Calculated properties

[r²SCAN+rVV10] Ba2TeSe2 [No. 139]: mn* parallel to the (001) plane = 1.2 m₀, conduction-band effective mass along c = 0.19 m₀
[r²SCAN] K2Na(NH2)3 [No. 84]: mn* parallel to the (001) plane = 0.49 m₀, conduction-band effective mass along c = 0.50 m₀
[r²SCAN] AgCrZrSe4 [No. 74]: electron effective mass along b = 0.34 m₀, electron effective mass along a = 0.38 m₀, conduction-band effective mass along c = 0.86 m₀
[r²SCAN] Pb2PtNpO6 [No. 12]: electron effective mass along b = 1.3 m₀, conduction-band effective mass along c = 1.6 m₀
[r²SCAN] RbSr2IrO5 [No. 71]: electron effective mass along a = 30 m₀
[r²SCAN] Cu2CdGeSe2S2 [No. 5]: conduction-band effective mass 12° off the bc-plane normal = 0.094 m₀, electron effective mass along b = 0.11 m₀, effective electron mass at 12° to the c direction = 0.12 m₀
[r²SCAN] KPuO3Cl [No. 11]: electron effective mass along b = 10 m₀
[r²SCAN+rVV10] CsNa2SbS4 [No. 121]: mn* parallel to the (001) plane = 1.3 m₀, conduction-band effective mass along c = 0.89 m₀
[r²SCAN+rVV10] CsTlGeI4 [No. 107]: mn* parallel to the (001) plane = 0.12 m₀, conduction-band effective mass along c = 14 m₀
[r²SCAN] NaSr4F10 [No. 12]: electron effective mass along a = 32 m₀, electron effective mass along b = 43 m₀
[r²SCAN+rVV10] AgBi2Se3Cl [P21/m]: electron effective mass along b = 0.18 m₀, electron effective mass along a direction 3° from [10−1] = 0.37 m₀, electron effective mass along a direction 16° from [101] = 0.52 m₀
[r²SCAN] La2InAlO6 [No. 14]: electron effective mass along b = 0.55 m₀, electron effective mass perpendicular to the ab plane = 0.69 m₀, electron effective mass along a = 0.84 m₀
[r²SCAN+rVV10] SrSb2Se4 [No. 63]: electron effective mass along a = 0.13 m₀, electron effective mass along b = 0.15 m₀, conduction-band effective mass along c = 0.44 m₀
[r²SCAN+U+rVV10] KAgVBr6 [No. 5]: electron effective mass along b = 5.4 m₀, electron effective mass perpendicular to the bc plane = 14 m₀
[r²SCAN+rVV10] C8H14O4 [No. 14]: electron effective mass along a = 1.4 m₀
[r²SCAN+rVV10] NaTlB2Cl8 [No. 148]: mn* parallel to the (001) plane = 1.6 m₀, conduction-band effective mass along c = 10 m₀
[r²SCAN+rVV10] Rb4P2Se9 [No. 15]: electron effective mass along a direction 2° from [10−1] = 1.3 m₀, electron effective mass along b = 1.4 m₀, conduction-band effective mass 24° off the bc-plane normal = 6.8 m₀
[r²SCAN] post-perovskite MgGeO3 [Cmcm]: electron effective mass along a = 0.27 m₀, conduction-band effective mass along c = 0.35 m₀, electron effective mass along b = 0.36 m₀
[r²SCAN+U] KBa2CoO4 [I4/mmm]: mn* parallel to the (001) plane = 21 m₀
[r²SCAN+rVV10] Sb2OSe2 [No. 12]: electron effective mass along a = 0.14 m₀, electron effective mass perpendicular to the ab plane = 4.6 m₀, electron effective mass along b = 5.1 m₀
[r²SCAN+rVV10] C25H20N2O8 [P1]: electron effective mass along b = 3.4 m₀, effective electron mass at 2° to the a direction = 18 m₀
[r²SCAN+U] CaFeSnF6 [P42nm]: mn* parallel to the (001) plane = 1.2 m₀, conduction-band effective mass along c = 2.6 m₀
[r²SCAN+U+rVV10] PaTiBr6 [No. 12]: me* along [10−1] = 1.6 m₀, electron effective mass along b = 50 m₀
[r²SCAN+rVV10] AgBr7 [No. 2]: effective electron mass at 8° to the c direction = 0.23 m₀, effective electron mass at 18° to the a direction = 1.3 m₀, effective electron mass along b* = 4.6 m₀